c-silicon, Au–Ga complex (AuSi–GaSi), minimum-energy configuration at every charge state
functional: HSE
remark: the spin is unsure
Fermi level above E_V at which the stable charge state changes between 0 and -1, for a hydrostatic volume change of -1.5%: 0.668 eV
Fermi level above E_V at which the stable charge state changes between 0 and -1, for a hydrostatic volume change of +1.5%: 0.680 eV
(0/-1) transition level above the valence band maximum under -2% biaxial (001) in-plane strain, for the lowest-energy orientation: 0.451 eV
(0/-1) transition level above the valence band maximum under +2% biaxial (001) in-plane strain, for the lowest-energy orientation: 0.429 eV
(0/-1) charge transition level above the VBM at -1% strain under uniaxial stress along [110], most favorable defect orientation: 0.576 eV
(0/-1) charge transition level above the VBM at +1% strain under uniaxial stress along [110], most favorable defect orientation: 0.575 eV

alpha-aluminum oxide in R-3c, no. 167, Hf–Si complex (HfAl–SiAl), minimum-energy configuration at every charge state
functional: HSE
remark: not checked against measurements
Fermi level above E_V at which the stable charge state changes between 0 and -2, for a hydrostatic volume change of -1.5%: 7.516 eV
Fermi level above E_V at which the stable charge state changes between 0 and -2, for a hydrostatic volume change of +1.5%: 7.281 eV
defect level E(0/-2) − E_v, (001) biaxial strain of -2%: 7.770 eV
defect level E(0/-2) − E_v, (001) biaxial strain of +2%: 6.822 eV
(0/-2) charge transition level above the VBM at -1% strain under uniaxial stress along [100], most favorable defect orientation: 7.461 eV
(0/-2) charge transition level above the VBM at +1% strain under uniaxial stress along [100], most favorable defect orientation: 7.295 eV

beta-Si3N4 in P63/m, Mg on Si's site next to Si on N's site, in its lowest form at each charge
functional: HSE
remark: the supercell may bias an open shell's anisotropy; not checked against measurements
Fermi level above E_V at which the stable charge state changes between +1 and 0, for a hydrostatic volume change of -1.5%: 3.158 eV
Fermi level above E_V at which the stable charge state changes between +1 and 0, for a hydrostatic volume change of +1.5%: 2.947 eV
defect level E(+1/0) − E_v, (001) biaxial strain of -2%: 3.398 eV
defect level E(+1/0) − E_v, (001) biaxial strain of +2%: 2.754 eV
(+1/0) charge transition level above the VBM at -1% strain under uniaxial stress along [100], most favorable defect orientation: 3.104 eV
(+1/0) charge transition level above the VBM at +1% strain under uniaxial stress along [100], most favorable defect orientation: 2.988 eV

cubic yttria in Ia-3, no. 206, Ge–N complex (GeY–NO), minimum-energy configuration at every charge state
functional: HSE
remark: its two charges lie on unlike sites or axes; not checked against measurements
Fermi level above E_V at which the stable charge state changes between 0 and -2, for a hydrostatic volume change of -1.5%: 4.302 eV
Fermi level above E_V at which the stable charge state changes between 0 and -2, for a hydrostatic volume change of +1.5%: 4.017 eV
(0/-2) transition level above the valence band maximum under -2% biaxial (001) in-plane strain, for the lowest-energy orientation: 4.325 eV
(0/-2) transition level above the valence band maximum under +2% biaxial (001) in-plane strain, for the lowest-energy orientation: 3.931 eV
(0/-2) charge transition level above the VBM at -1% strain under uniaxial stress along [110], most favorable defect orientation: 4.184 eV
(0/-2) charge transition level above the VBM at +1% strain under uniaxial stress along [110], most favorable defect orientation: 4.118 eV

ferroelectric orthorhombic hafnia, Sr–H complex (Sr_Hf–H_i), minimum-energy configuration at every charge state
functional: HSE
remark: not checked against measurements
Fermi level above E_V at which the stable charge state changes between -1 and -3, for a hydrostatic volume change of -1.5%: 4.166 eV
Fermi level above E_V at which the stable charge state changes between -1 and -3, for a hydrostatic volume change of +1.5%: 4.119 eV
defect level E(-1/-3) − E_v, (001) biaxial strain of -2%: 4.061 eV
defect level E(-1/-3) − E_v, (001) biaxial strain of +2%: 4.187 eV
Fermi level above E_V at which the stable charge state changes between -1 and -3, at -1% strain under uniaxial stress along [100]: 4.120 eV
Fermi level above E_V at which the stable charge state changes between -1 and -3, at +1% strain under uniaxial stress along [100]: 4.157 eV

wurtzite BeO in P63mc, F on O's site next to F on O's site, in its lowest form at each charge
functional: HSE
remark: not checked against measurements
Fermi level above E_V at which the stable charge state changes between 0 and -2, for a hydrostatic volume change of -1.5%: 8.338 eV
Fermi level above E_V at which the stable charge state changes between 0 and -2, for a hydrostatic volume change of +1.5%: 8.141 eV
defect level E(0/-2) − E_v, (001) biaxial strain of -2%: 8.198 eV
defect level E(0/-2) − E_v, (001) biaxial strain of +2%: 8.098 eV
(0/-2) charge transition level above the VBM at -1% strain under uniaxial stress along [100], most favorable defect orientation: 8.192 eV
(0/-2) charge transition level above the VBM at +1% strain under uniaxial stress along [100], most favorable defect orientation: 8.202 eV

2H-aluminum nitride, Mg–Zn complex (MgAl–ZnAl), minimum-energy configuration at every charge state
functional: HSE
remark: not checked against measurements
Fermi level above E_V at which the stable charge state changes between 0 and -1, for a hydrostatic volume change of -1.5%: 0.593 eV
Fermi level above E_V at which the stable charge state changes between 0 and -1, for a hydrostatic volume change of +1.5%: 0.605 eV
defect level E(0/-1) − E_v, (001) biaxial strain of -2%: 0.824 eV
defect level E(0/-1) − E_v, (001) biaxial strain of +2%: 0.393 eV
(0/-1) charge transition level above the VBM at -1% strain under uniaxial stress along [100], most favorable defect orientation: 0.664 eV
(0/-1) charge transition level above the VBM at +1% strain under uniaxial stress along [100], most favorable defect orientation: 0.588 eV

hexagonal gallium nitride, Si–vacancy complex (SiGa–VGa), minimum-energy configuration at every charge state
functional: HSE
remark: the spin is unsure; not checked against measurements
Fermi level above E_V at which the stable charge state changes between 0 and -1, for a hydrostatic volume change of -1.5%: 1.494 eV
Fermi level above E_V at which the stable charge state changes between 0 and -1, for a hydrostatic volume change of +1.5%: 1.499 eV
defect level E(0/-1) − E_v, (001) biaxial strain of -2%: 1.427 eV
defect level E(0/-1) − E_v, (001) biaxial strain of +2%: 1.407 eV
(0/-1) charge transition level above the VBM at -1% strain under uniaxial stress along [100], most favorable defect orientation: 1.440 eV
(0/-1) charge transition level above the VBM at +1% strain under uniaxial stress along [100], most favorable defect orientation: 1.475 eV

zinc-blende GaAs in F-43m, Si on Ga's site next to interstitial H, in its lowest form at each charge
functional: HSE
remark: the pair may not be bound
Fermi level above E_V at which the stable charge state changes between +2 and 0, for a hydrostatic volume change of -1.5%: 0.221 eV
Fermi level above E_V at which the stable charge state changes between +2 and 0, for a hydrostatic volume change of +1.5%: 0.311 eV
(+2/0) transition level above the valence band maximum under -2% biaxial (001) in-plane strain, for the lowest-energy orientation: 0.129 eV
(+2/0) transition level above the valence band maximum under +2% biaxial (001) in-plane strain, for the lowest-energy orientation: 0.214 eV
(+2/0) charge transition level above the VBM at -1% strain under uniaxial stress along [110], most favorable defect orientation: 0.196 eV
(+2/0) charge transition level above the VBM at +1% strain under uniaxial stress along [110], most favorable defect orientation: 0.263 eV

zinc-blende ZnSe in F-43m, no. 216, native Se interstitial (Se_i), minimum-energy configuration at every charge state
functional: HSE
remark: not checked against measurements
Fermi level above E_V at which the stable charge state changes between +1 and 0, for a hydrostatic volume change of -1.5%: 0.399 eV
Fermi level above E_V at which the stable charge state changes between +1 and 0, for a hydrostatic volume change of +1.5%: 0.441 eV
(+1/0) transition level above the valence band maximum under -2% biaxial (001) in-plane strain, for the lowest-energy orientation: 0.306 eV
(+1/0) transition level above the valence band maximum under +2% biaxial (001) in-plane strain, for the lowest-energy orientation: 0.355 eV
(+1/0) charge transition level above the VBM at -1% strain under uniaxial stress along [110], most favorable defect orientation: 0.371 eV
(+1/0) charge transition level above the VBM at +1% strain under uniaxial stress along [110], most favorable defect orientation: 0.409 eV

diamond (carbon), Ge–C complex (Ge_C–C_i), minimum-energy configuration at every charge state
functional: HSE
remark: the spin is unsure
Fermi level above E_V at which the stable charge state changes between +1 and 0, for a hydrostatic volume change of -1.5%: 0.941 eV
Fermi level above E_V at which the stable charge state changes between +1 and 0, for a hydrostatic volume change of +1.5%: 0.926 eV
(+1/0) transition level above the valence band maximum under -2% biaxial (001) in-plane strain, for the lowest-energy orientation: 0.698 eV
(+1/0) transition level above the valence band maximum under +2% biaxial (001) in-plane strain, for the lowest-energy orientation: 0.711 eV
(+1/0) charge transition level above the VBM at -1% strain under uniaxial stress along [110], most favorable defect orientation: 0.886 eV
(+1/0) charge transition level above the VBM at +1% strain under uniaxial stress along [110], most favorable defect orientation: 0.860 eV

wurtzite zinc oxide, N–Zn complex (N_O–Zn_i), minimum-energy configuration at every charge state
functional: HSE
remark: not checked against measurements
Fermi level above E_V at which the stable charge state changes between +2 and +1, for a hydrostatic volume change of -1.5%: 0.121 eV
Fermi level above E_V at which the stable charge state changes between +2 and +1, for a hydrostatic volume change of +1.5%: 0.216 eV
defect level E(+2/+1) − E_v, (001) biaxial strain of -2%: 0.024 eV
defect level E(+2/+1) − E_v, (001) biaxial strain of +2%: 0.352 eV
(+2/+1) charge transition level above the VBM at -1% strain under uniaxial stress along [100], most favorable defect orientation: 0.118 eV
(+2/+1) charge transition level above the VBM at +1% strain under uniaxial stress along [100], most favorable defect orientation: 0.165 eV